First-principles data

* alpha-quartz silicon(IV) oxide (No. 154), O_{i}–H_{i}, overall spin moment 1 μB when the defect charge is 0, 0 μB when it is -1, metastable arrangement when it is -1: DD-r2SCAN (remark: such values missed their lab check) energy released on relaxing charge state 0 from the equilibrium geometry of charge state -1 to its own 2.14 eV, SHR in charge state 0, from the geometry of charge state -1 67, effective harmonic phonon energy of the q = 0 potential energy curve in the 0/-1 configuration coordinate diagram 28 meV, energy released on relaxing charge state -1 from the equilibrium geometry of charge state 0 to its own 2.96 eV, SHR in charge state -1, from the geometry of charge state 0 52, effective harmonic phonon energy of the q = -1 potential energy curve in the 0/-1 configuration coordinate diagram 54 meV